A neutral Nb vacancy (11-fold site) in Nb5Ga2Sb (space group I4/mcm) (32-atom cell, from the pure elements) was studied in SevenNet-l3i5 (machine-learned potential), where its defect formation energy equals 1.83 eV.

A (010)-oriented surface of Y6Rh5Cu (space group Cmmm, No. 65) (t_film = 7.2 Å) was studied in HISS (remark: doubtful: it includes the strain energy of another functional's geometry), where its specific surface energy equals 1.37 J m⁻².

A neutral La vacancy (11-fold site) in LiLa3Ti4O12 (space group Cm) (40-atom cell) was studied in HISS, where its density of states within about 0.4 eV of the Fermi energy equals 0.163 states/eV per atom.

Within PBEsol, Bi on the S site (Bi_S) in stannite Cu2ZnSnS4 (1-in-16 replacement) is found to have a substitutional energy of 2.15 eV.

Within PBEsol, a (110) thin film of CaP3 (thickness ≈ 11 Å, Sb substituted for the outermost P) is found to have a density of states within about 0.2 eV of the Fermi energy of 0.480 states/eV per atom.

Within vdW-DF-C09, a neutral vacant Al site (Vac_Al) (site 3 of 3) in Sr2MgAg3Al4 (space group P-4m2, No. 115) (supercell size: 30 atoms) is found to have a density of states within about 0.4 eV of the Fermi energy of 0.516 states/eV per atom.

Within r2SCAN, FeIr6Pt (space group P4/mmm, No. 123) is found to have a density of states within about 0.4 eV of the Fermi energy of 1.037 states/eV per atom, a spin polarisation in the vicinity of the Fermi level of 14.44 % and a max. atomic spin moment m_s of 3.202 μB.

Mo3VTe8 (space group P-6m2, No. 187) was studied in SOGGA (remark: doubtful: the moment doesn't fit the electron count, so bands are partly filled on this k-mesh), where its max. atomic spin moment m_s equals 0.902 μB.

RbLiH2Br4 (space group I222) was studied in HSE06, where its calculated bandgap energy equals 5.54 eV.

GaAl4PAs4 (space group Cm) was studied in r2SCAN, where its cell parameter a equals 20.71 Å, its unit cell dimension b equals 3.984 Å and its unit-cell parameter c equals 5.631 Å.

Within r2SCAN, a neutral vacant As site (Vac_As) (8-fold site) in ordered SrAg2Sb0.5As1.5 (space group P-4m2, No. 115) (supercell size: 30 atoms) is found to have a density of states within about 0.4 eV of the Fermi energy of 0.232 states/eV per atom.

Si on the As site (Si_As) (next to 1 Al and 3 Ga) in Ga2Al2N3As (space group P1, No. 1) (1-in-4 replacement) was studied in HSE06 (remark: doubtful: it includes the strain energy of another functional's geometry), where its substitutional energy equals 0.98 eV.